Crystal; Space group; Method; Result
Th11Ru12C18; No. 217; r2SCAN; "unscreened free-electron (Drude) plasma energy 1.88 eV; lowest plasmon frequency 14.95 eV; solar absorptance of an opaque sample 48 %; fraction of daylight transmitted by a 10-nm-thick film 26 %; mean ε2 over 800–2500 nm (interband only, no Drude term) 33"
CoSnGe; F-43m; r2SCAN; "Bader partial charge averaged over Co sites -0.43 e; Bader partial charge averaged over Sn sites 0.51 e; Bader partial charge averaged over Ge sites -0.08 e"
LaAuGe; No. 187; r2SCAN; "unscreened free-electron (Drude) plasma energy 2.92 eV; smallest principal value of unscreened ħω_p 2.60 eV; lowest plasmon frequency 12.20 eV; solar absorptance of an opaque sample 52 %; fraction of daylight transmitted by a 10-nm-thick film 34 %; energy width ΔE of the hyperbolic window 0.00 eV"
ScZr12Zn3; No. 123; r2SCAN; "11 component of the elastic stiffness tensor in Voigt notation 134 GPa; 12 component of the elastic stiffness tensor in Voigt notation 73.4 GPa; 13 component of the elastic stiffness tensor in Voigt notation 70.0 GPa; 33 component of the elastic stiffness tensor in Voigt notation 134 GPa; 44 component of the elastic stiffness tensor in Voigt notation 54.6 GPa; 66 component of the elastic stiffness tensor in Voigt notation 57.8 GPa"